First-principles data

In experiments on SiO2 (amorphous, fused silica), the band gap is 9.0 eV (298 K). SiO2 (space group Cc, #9) was studied in DFT-HSE06, where its calculated largest energy gap near the Fermi level equals 7.404 eV and its calculated energy gap between occupied and unoccupied states equals 7.404 eV.
Within DFT-HSE06, Cd3SSeTe (space group Pm, #6) is found to have a calculated largest energy gap near the Fermi level of 1.222 eV and a calculated energy gap between occupied and unoccupied states of 1.222 eV.
Cs2Rb2OBr2 (space group I4/mmm, #139) was studied in r²SCAN50, where its calculated largest energy gap near the Fermi level equals 4.703 eV and its calculated energy gap between occupied and unoccupied states equals 4.703 eV.
Within PBE0, Cd4Hg3ZnS8 (space group Pm, #6) is found to have a calculated largest energy gap near the Fermi level of 2.008 eV and a calculated energy gap between occupied and unoccupied states of 2.008 eV.